1. a-Si₃N₄ with 4.3 F/nm² and 4.3 NH/nm², surface Si atom (bonded to 4 N, and to O of the adsorbate; 1.6 Å below the adsorbate-free surface's top heavy atom) beside intact adsorbed MeOH, coverage 0.86 per nm²: r2SCAN+rVV10 (remark: one small patch, and a learned potential made the glass; the surface is metastable, as it has a lower form) shortest bond length Si-N 1.73 Å, longest bond length Si-N 1.84 Å, bond length Si-O (to the adsorbate) 2.01 Å